First-principles data

AlMn2Ge [I4/mmm]; r²SCAN; total magnetic moment per atom: 0.00 μ_B/atom
Co2MgY [P2/m]; r²SCAN; total magnetic moment per atom: 0.80 μ_B/atom
Cr2Ga3Si [Cmmm]; r²SCAN; total magnetic moment per atom: 0.00 μ_B/atom
AlInCo2O6 [C2/m]; r²SCAN+U; total magnetic moment per atom: 0.00 μ_B/atom
Cr3Tb3Ge2Te2 [P4mm]; r²SCAN (remark: 4f moments left out; the magnetic order is undecided); total magnetic moment per atom: 0.41 μ_B/atom
Bi3CrAs [P1]; r²SCAN+rVV10 (remark: the magnetic order is undecided); total magnetic moment per atom: 0.00 μ_B/atom
CoGaTaS5 [C2/m]; r²SCAN+rVV10; total magnetic moment per atom: 0.00 μ_B/atom
HgLi2SiTe4 [I-42m]; r²SCAN+rVV10; total magnetic moment per atom: 0.00 μ_B/atom
BaMgSn2Se6 [P21/c]; r²SCAN+rVV10; total magnetic moment per atom: 0.00 μ_B/atom
ZnMg2Te3 [Cmc21]; r²SCAN; total magnetic moment per atom: 0.00 μ_B/atom
TiAl2BeO6 [Pnma]; r²SCAN+U; total magnetic moment per atom: 0.00 μ_B/atom
GeW2O6 [Pmc21]; r²SCAN (remark: the magnetic order is undecided); total magnetic moment per atom: 0.05 μ_B/atom
Cu3TiP2 [C2/m]; r²SCAN+rVV10; total magnetic moment per atom: 0.00 μ_B/atom
BaSrHfTiO6 [F-43m]; r²SCAN; total magnetic moment per atom: 0.00 μ_B/atom
NbLaBaO5 [P3]; r²SCAN; total magnetic moment per atom: 0.00 μ_B/atom
InSi [F-43m]; r²SCAN; total magnetic moment per atom: 0.00 μ_B/atom
RuNbS4 [Pc]; r²SCAN+rVV10; total magnetic moment per atom: 0.00 μ_B/atom
Pt3Ru2V5 [P21/m]; r²SCAN; total magnetic moment per atom: 0.00 μ_B/atom
IrCuO3 [Cmmm]; r²SCAN (remark: the magnetic order is undecided); total magnetic moment per atom: 0.07 μ_B/atom
GeSe [R-3m]; r²SCAN+D4; total magnetic moment per atom: 0.00 μ_B/atom
NiSi2N3 [Cmc21]; r²SCAN; total magnetic moment per atom: 0.17 μ_B/atom
TaMgSbO6 [Pbcn]; r²SCAN+rVV10; total magnetic moment per atom: 0.00 μ_B/atom
RuAl3O6 [P2/c]; r²SCAN; total magnetic moment per atom: 0.00 μ_B/atom
PrCs3N2 [P-421m]; r²SCAN (remark: 4f moments left out; the magnetic order is undecided); total magnetic moment per atom: 0.11 μ_B/atom
SnSb2O7 [C2/c]; r²SCAN+rVV10; total magnetic moment per atom: 0.00 μ_B/atom
W2BeN4 [R3m]; r²SCAN; total magnetic moment per atom: 0.00 μ_B/atom
Be4SrBaP4 [Cmmm]; r²SCAN; total magnetic moment per atom: 0.00 μ_B/atom
SrRbCsSi4 [P21]; r²SCAN; total magnetic moment per atom: 0.00 μ_B/atom
TiTa3N6 [P63/mcm]; r²SCAN (remark: the magnetic order is undecided); total magnetic moment per atom: 0.05 μ_B/atom
Cu5Co3Ca [P3m1]; r²SCAN (remark: the magnetic order is undecided); total magnetic moment per atom: 0.60 μ_B/atom
Fe2MnV4 [Cmmm]; r²SCAN; total magnetic moment per atom: 0.21 μ_B/atom
Ru2VO7 [P2/c]; r²SCAN+rVV10; total magnetic moment per atom: 0.00 μ_B/atom